Computed values

Compound & Space group & Case & Functional & Remark & Electron affinity (EA) [eV] \\
\hline
PdTeI(001) surface & P4$_{2}$/mmc & 11.2 Å thick & DFT (r2SCAN) & - & 5.5 \\
Cs$_{2}$ScAgF$_{6}$(110) surface & Fm$\bar{3}$m & 6.3 Å thick & DFT (r2SCAN) & - & 2.9 \\
Ga$_{2}$Te$_{5}$ & Cmc2$_{1}$ & 2D slab, 1L & HISS & - & 3.8 \\
In$_{2}$SbBi(110) surface & I$\bar{4}$2d & 7.0 Å thick & DFT (r2SCAN) & - & 4.2 \\
In2PBi & I-42d & (110) surface, 8.9 Å film & DFT (PBEsol) & - & 3.9 \\
BaZrNb$_{2}$O$_{8}$(10$\bar{1}$0) surface & P$\bar{3}$m1 & 5.1 Å thick & hybrid DFT (HSE06) & - & 4.6 \\
ScNbCo2Sb2 & Pmn21 & (010) surface, 8.4 Å film & hybrid DFT (HSE06) & - & 4.0 \\
K$_{2}$TlPO$_{4}$(100) surface & Imm2 & 8.5 Å thick & r²SCAN+D4 & - & 2.7 \\
Ga$_{2}$AlAs$_{3}$(100) surface & C2 & 12.0 Å thick & PBEsol+D3 & - & 4.0 \\
Na2PdCl6 & R-3 & sheet, 4 layers & rVV10 & - & 6.4 \\
GaAl$_{2}$P$_{3}$(010) surface & Cmc2$_{1}$ & 10.0 Å thick & DFT (PBEsol) & - & 3.9 \\
BaSe3 & Cmcm & (001) surface, 5.8 Å film & DFT (PBEsol) & - & 4.0 \\
Ba$_{2}$Hf$_{3}$O$_{8}$(110) surface & C2/m & 11.4 Å thick & TM & doubtful: the result may have an error that comes from the set-up or the analysis & 2.4 \\
zinc-blende BP(110) surface & - & 14.4 Å thick & DFT (r2SCAN) & - & 5.1 \\
Rb$_{2}$CoO$_{3}$(110) surface & Cmce & 7.8 Å thick & WC & not the ground state & 2.8 \\
NiCuC$_{4}$N$_{4}$ & - & 2D slab & optB88-vdW & - & 5.7 \\
BeSnSb2 & I-42d & (110) surface, 10.7 Å film & hybrid DFT (HSE06) & - & 4.4 \\
SiP & R$\bar{3}$m & 2D slab, 3-layer-thick film & HSE06+D3 & - & 4.0 \\
ordered GaAs$_{0.4}$Sb$_{0.6}$(100) surface & I$\bar{4}$m2 & 8.4 Å thick & r²SCAN+rVV10 & - & 4.0 \\
InGeS$_{3}$ & P$\bar{3}$1m & 2D slab, 4-layer-thick film & HISS & - & 4.5 \\
Li$_{2}$ZnGeO$_{4}$(110) surface & Pmn2$_{1}$ & 8.2 Å thick & hybrid DFT (HSE06) & - & 2.2 \\
Sr$_{2}$YSbO$_{6}$(11$\bar{2}$0) surface & R$\bar{3}$ & 5.9 Å thick & r²SCAN+D3(BJ)-ATM & - & 2.7 \\
Tl2Se5 & C2/m & (110) surface, 12.3 Å film & WC & - & 3.4 \\
Sr2GeO4 & P21/m & (110) surface, 7.9 Å film & BEEF-vdW & - & 2.1 \\
InGaAs2 & I-42d & (110) surface, 12.5 Å film & hybrid DFT (HSE06) & - & 3.9 \\
CaAuSb & P63mc & (11-20) surface, 9.3 Å film & AM05 & - & 3.2 \\
MgCd$_{2}$ZnSe$_{4}$(11$\bar{2}$0) surface & P3m1 & 10.5 Å thick & hybrid DFT (HSE06) & - & 3.8 \\
CuCdGaS$_{3}$(010) surface & Cm & 7.7 Å thick & hybrid DFT (HSE06) & - & 3.6 \\
NaBH$_{3}$(110) surface & P$\bar{1}$ & 11.2 Å thick & DFT (r2SCAN) & - & 0.4 \\
YSiTe$_{3}$ & P$\bar{3}$1m & 2D slab, 2-layer-thick film & r²SCAN+rVV10 & - & 4.7 \\
Ba2MgSeO6 & Fm-3m & (110) surface, 8.4 Å film & DFT (PBEsol) & - & 4.6 \\
CaZnP(001) surface & C2/m & 12.5 Å thick & N12 & - & 1.8 \\